First-principles data

## sodium thallium oxide NaTlO2 (R-3m, rhombohedral), at a pressure of 4.5 GPa
DFT (PBEsol) results
lowest zone-center optical phonon frequency (negative if imaginary): 153.5 1/cm
κl,avg (300 K): 6.918 W m⁻¹ K⁻¹
lattice contribution to the thermal conductivity normal to the c axis at room temperature: 7.954 W m⁻¹ K⁻¹
c-axis lattice thermal conductivity at room temperature: 4.847 W m⁻¹ K⁻¹
average κL at room temperature (isotopically pure): 6.929 W m⁻¹ K⁻¹

## ordered In0.5Al0.5N (R3m, rhombohedral), (0001) in-plane biaxial strain of +3%
DFT (PBEsol) results
electron effective mass: 0.11 m₀

## titanium ruthenium germanide TiRuGe (P4/nmm, tetragonal)
DFT (PBEsol) results
remark: without LO-TO splitting
maximum zone-center phonon frequency (no LO-TO splitting): 270 1/cm

## lithium metaarsenate (LiAsO3) (R-3c, rhombohedral)
DFT (PBEsol) results
lowest zone-center optical phonon frequency (negative if imaginary): -28.13 1/cm
ε∞ (isotropic average): 3.886
long-wavelength refractive index n∞ averaged over polarisation directions: 1.971
optical birefringence (extraordinary minus ordinary): -0.144

## MgZnSn (F-43m)
DFT (PBEsol) results
formation energy: -0.13 eV per atom

## ordered Cd0.5Zn0.5S (P-4m2, tetragonal)
PET-OMAD-S (machine-learned potential) results
elastic stiffness constant C44: 34.15 GPa
Poisson's ratio (Voigt–Reuss–Hill average): 0.338
longitudinal wave speed cL in a polycrystal: 4.659 km s⁻¹
transverse wave speed cT in a polycrystalline solid: 2.304 km s⁻¹
elastic-constant Debye temperature TD: 275.4 K

## TiGa3 intermetallic (P4/mmm, tetragonal), at the lattice parameters of TiAl3
r2SCAN meta-GGA results
calculated Eg: 0.00 eV
measured: unstrained TiGa3 (tetragonal, I4/mmm): band gap = 0 eV (a metal, no gap)

## bcc lithium, (001) in-plane biaxial strain of -4.5%
DFT (PBEsol) results
in-plane ρλ product: 9.424 10⁻¹⁶ Ω m²
ρ0λ along c: 9.460 10⁻¹⁶ Ω m²
strain energy: 0.047 meV per atom
half-trace of the in-plane stress tensor (compression negative): 0.152 GPa